Computed values

Compound	Symmetry	System	Method	Remark	Volume [Å³ per atom]
In3GaAs2Sb2	Pmm2	+0.5% uniaxial strain along [010]	PBEsol	-	30
Ta2WSiC4	P3m1, trigonal	-	PET-MAD-S 1.6 (machine-learned potential)	-	13
cesium potassium silver arsenide Cs3KAg2As2	Pm, monoclinic	-	PBEsol	-	34
SrCaPtCuAl4	C2	C2 order	r2SCAN	-	21
ruthenium cobalt silicide Ru2Co3Si10	R-3m, rhombohedral	at 2.5 GPa	MACE-MPA-0 (machine-learned potential)	-	14
magnesium zinc sulfide MgZn7S8	I-42m, tetragonal	-	PBEsol	-	20
intermetallic Nb3W6Ta2Mo	Immm, orthorhombic	at 4.5 GPa	HSE06	-	16
intermetallic Ir5Al	P4/mmm, tetragonal	-	PET-OMat-S (machine-learned potential)	-	15
magnesium manganese silicide MgMnSi	P4/nmm, tetragonal	+1.2% axial strain in the [001] direction	rVV10	-	16
intermetallic YPdAl5	P4/mmm, tetragonal	-	vdW-DF3-opt1	-	18
Pt2PdNi4	C2/m	no spin	PBEsol	-	12
SiH4	C2/c	at 6 GPa	r²SCAN+D3(BJ)	doubtful: two programs disagree under rev-vdW-DF2	8